Simulation summary

Ta(CH₃O)₅ adsorbed on the nitrogen-terminated (101̄1) face of epsilon-phase TaN; r2SCAN+rVV10//rev-vdW-DF2 (remark: the same calculation in rev-vdW-DF2 missed its lab check; some starts fell apart, so it may be short-lived); adsorption energy, with more negative values meaning stronger binding -5.16 eV; formation energy ΔEf with respect to solid tantalum and gaseous CH₄, H₂O and H₂ -2.75 eV
alpha-quartz SiO₂ (space group P3₂21), substitutional Al on the Si site complexed with F at an interstitial site (Al_Si–Fᵢ), total spin moment of 1 μB in the +1 charge state and 0 μB in the 0 charge state; HISS (remark: the same atoms are lower as another defect; this method missed its lab check); (+/0) CTL above the VBM 0.60 eV; (+/0) CTL below the CBM 8.37 eV
argutite (GeO₂), substitutional Co on the Ge site (Co_Ge), charge 0, spin 1/2, about D2h symmetry, nucleus: Ge with 6 O at 1.87 to 1.92 Å, 3.42 Å from the atom with the most spin, mean of 4 alike; DD-PBE0 on HSE06 geometries (remark: the isotropic part lacks core polarization); a_iso(⁷³Ge) -0.91 MHz; b(⁷³Ge) (hyperfine tensor with A∥ = a + 2b) -0.05 MHz
hydroxylated m-HfO₂(1̄11) surface with terminal OH, bridging OH and H₂O coverages of 2.3, 2.3 and 2.3 nm⁻², C atom (bonded to O and 2 C) of intact adsorbed hexafluoroacetylacetone (enol), adsorption density 0.76 nm⁻²; r2SCAN+rVV10 (remark: at best metastable, as a reacted form is lower; a bond of the surface opens); C–O bond length 1.27 Å; minimum C–C bond length 1.38 Å; upper end of the C–C bond-length range 1.54 Å; z − z(top heavy atom of the adsorbate-free surface) 1.2 Å
TiB₂ (space group P6/mmm), substitutional Rh on the B site (Rh_B), chemical-potential range limited by precipitation of the pure elements or by vacancies forming spontaneously, without other compounds as competing phases; RPBE on r2SCAN geometries (remark: not checked against measurements; may not be converged with the cell's size); defect formation energy of dissolved Rh, Ti-rich chemical potentials, bulk Rh reference 4.06 eV; defect formation energy of dissolved Rh, B-rich chemical potentials, bulk Rh reference 5.61 eV
Ga on Al's site near the interface of amorphous Al2O3 on amorphous InGa3Zn2O8, 0.3 Å into the amorphous Al2O3 from interface 2, at a site bonded to 4 O; HSE06 (remark: one site in one model; shallow levels aren't counted); stable charge state at the VBM of amorphous InGa₃Zn₂O₈ 2 e; defect charge state with the Fermi level at the conduction band edge of amorphous InGa₃Zn₂O₈ 0.00 e
Y2O3 (space group Ia-3), bixbyite-type structure, in tension along [100], other stresses relaxed; r2SCAN (remark: past the first instability in r2SCAN); length of the most stretched Y–O bond at 24.4% tensile strain 2.907 Å; length of the most stretched Y–O bond at 25% tensile strain 2.964 Å
third intermediate in the aqueous cleavage of the Ge-O bond of GeF3-OSi(OH)3 (a cluster model of a silicate of Ge) by acid hydrolysis with H3O⁺, 3 further explicit waters, etchant at 1 mol/L, associative path; at this point: adduct; ωB97M-V/SMD//B3LYP-D4; Ge-O WBO (bond to leaving group) 0.43; partial charge on the central Ge from IAO population analysis 1.86 e; IAO charge q(O) of the leaving atom -0.85 e
tetragonal KNbO₃(001) film (space group P4mm) between two short-circuited NbO₂-terminated SrNbO₃(001) electrodes, 17 cation planes thick, ending in KO, cubic perovskite SrNbO3 strained to fit the film, started as one domain, polarity named as it started; PBEsol on r2SCAN+rVV10 geometries (remark: the same calculation in HSE06 missed its lab check; the film split into two opposed domains, so its polarization and field are only means; sensitive to the k-mesh; carriers spilled into the film in r2SCAN+rVV10, so barriers and fields reflect a pinned band edge, not the interface; rough, as the potential in the film isn't linear); EC − EF at the interface that the polarisation points away from -0.48 eV; electron barrier height for polarization directed toward the interface -0.48 eV; Schottky barrier for holes ΦBp (P away from the contact) 2.00 eV; hole Schottky barrier height with polarization pointing toward the interface 2.00 eV
amorphous In-Ga oxide (In:Ga = 1:2), O atom (bonded to 1 In and 2 Ga; 3.69 Å from the defect) at interstitial H (charge -1; as a hydroxyl; nearest metals In at 2.5 Å, In at 2.5 Å, In at 2.5 Å, Ga at 2.9 Å and Ga at 3.1 Å); LAK on r2SCAN geometries (remark: such values missed their lab check; a learned potential made the glass; metals trap two of the electrons, and in HSE06 such forms are almost never as stable as charge +1; includes a lasting rearrangement of the glass; the sign means little, as η is near 1); ¹⁷O quadrupole coupling C_Q (eQV_zz/h) -2.99 MHz
an O vacancy with added 2 F near the interface of nitrided SiO2 on the polar faces of 4H-SiC, 0.9 Å into the amorphous SiO2 from interface 1, the Si face, (0001), of 4H-SiC against nitrided SiO2; HSE06 (remark: one site in one model; not checked against measurements); binding energy (positive if bound) relative to 2 separate atoms of interstitial F 5.3 Å into the amorphous SiO2 (Fermi level at the VBM of 4H-SiC) 7.95 eV; binding energy (positive if bound) relative to 2 separate atoms of interstitial F 5.3 Å into the amorphous SiO2 (Fermi level at mid-gap of 4H-SiC) 5.30 eV; binding energy (positive if bound) relative to 2 separate atoms of interstitial F 5.3 Å into the amorphous SiO2 (Fermi level at the CBM of 4H-SiC) 2.17 eV
hydroxylated hexagonal La₂O₃(0001) with a surface OH concentration of 10.0 × 10¹⁴ cm⁻², surface O atom (bonded to H and 2 La; accepting an H bond from O; level with the adsorbate-free surface's top heavy atom) beside the adsorbed product of the step O-H* + O-AlEt2* → (O)2AlEt* + C2H6 (earlier: AlEt3 monomer binds at O-H and loses Et as C2H6), adsorption density 0.83 nm⁻²; PBEsol ΔSCF on r2SCAN+rVV10 geometries (remark: its lab check passed, but had no case like this; one of several forms of this termination; the surface is metastable, as it has a lower form; the substrate's O line converged slowly; the product may have lower forms; a little less sure, as it converged slowly); oxygen 1s core-electron binding energy shift (ΔCEBE) from the same level in the substrate 1.98 eV
YF₃(010), ligand transfer F* + HCl → Cl* + HF, which hands Cl to a top Y atom (originally bonded to 8 F), 1.66 nm² supercell; transition-state theory on HSE06-D3(BJ)//r2SCAN+rVV10 (remark: r2SCAN+rVV10 missed its lab check on barriers; a lower path may exist); log10 of the rate per empty site in s⁻¹ for gas-phase reactant at 1 Torr crossing the barrier at 150 °C 1.5; log10 of the rate per empty site in s⁻¹ for gas-phase reactant at 1 Torr crossing the barrier at 250 °C 1.6; log10 of the rate per empty site in s⁻¹ for gas-phase reactant at 1 Torr crossing the barrier at 350 °C 1.7; log10 k (k in s⁻¹) at 150 °C, starting from the adsorbed state 6.5; log10 k (k in s⁻¹) at 250 °C, starting from the adsorbed state 7.6; log10 k (k in s⁻¹) at 350 °C, starting from the adsorbed state 8.4
a-Al₂O₃ with OH coverage of 7.2 nm⁻², C atom (bonded to 3 H and C; one of 12 alike) of intact adsorbed Hf(OtBu)4, adsorption density 0.45 nm⁻²; r2SCAN ΔSCF on r2SCAN+rVV10 geometries (remark: its lab check passed, but had no case like this; one small patch, and a learned potential made the glass; the surface is metastable, as it has a lower form; partly dissociated, with a bond stretched by over 18%; a bond of the surface opens); EB(C 1s) (adsorbate-free surface E_vac = 0, calibrated to one experimental line) 289.51 eV
one Cs atom on free-standing single-layer h-BN from which one hexagonal ring of six atoms is removed; HSE06+rVV10 on r2SCAN+rVV10 geometries (remark: not checked against measurements; leaving the opening costs more); permeation barrier across the sheet, referenced to the landing site 0.21 eV
Si(111), with one OH on each top Si atom, ordered monolayer of the silanetriol C12H28O3Si (O-H* + R-Si(OH)3 → O-Si(OH)2R* + H2O, R = dodecyl), grafting density 3.13 molecules/nm², 2 per simulation cell; rev-vdW-DF2 (remark: this kind of calculation missed its lab check; such changes were mostly too negative; the silanes aren't cross-linked); vacuum level shift ΔE_vac on coating, excluding band bending 0.41 eV